First-principles data

Formula  Symmetry  System  Theory  Remark  Result
α-quartz silica  -  copper in an interstitial position, charge +2, spin 1/2, about C1 symmetry, nucleus: O with 2 Si at 1.65 to 1.67 Å and 1 Cu at 2.23 Å, 2.23 Å from the atom with the most spin  DD-PBE0 on HSE06 geometries  -  isotropic ¹⁷O hyperfine coupling a -20.6 MHz; axial ¹⁷O hyperfine coupling b (A∥ = a + 2b) -5.49 MHz; net spin on the atom (in its Voronoi cell) 0.025 electrons
monoclinic hafnium oxide  P21/c  substitutional aluminum on the hafnium site complexed with substitutional nitrogen on the oxygen site, charge +1, spin 1/2, on the O site with 3 Hf at a mean 2.08 Å, about C1 symmetry, nucleus: O with 3 Hf at 2.05 to 2.13 Å, 2.64 Å from the atom with the most spin  r²SCAN on HSE06 geometries  this charge is never the stable one; in a test radical the isotropic part was over 25% off the all-electron value  isotropic ¹⁷O hyperfine coupling a -14.8 MHz; axial ¹⁷O hyperfine coupling b (A∥ = a + 2b) -3.41 MHz
corundum (alumina)  -  substitutional carbon on the oxygen site complexed with an oxygen vacancy, charge -1, spin 1/2, about C1 symmetry, nucleus: O with 4 Al at 1.86 to 1.97 Å, 1.86 Å from the atom with the most spin  HSE  -  isotropic ¹⁷O hyperfine coupling a -20.8 MHz; axial ¹⁷O hyperfine coupling b (A∥ = a + 2b) -3.58 MHz; quadrupole coupling eQVzz/h of ¹⁷O 2.31 MHz; field-gradient asymmetry η 0.57; net spin on the atom (in its Voronoi cell) 0.027 electrons; net s spin on the atom (in its PAW sphere) 0.002 electrons